With r2SCAN, we obtain for the (100) surface plane of Ni₇Al (No. 139) (t_film = 5.2 Å) a surface energy of 2.5 J/m².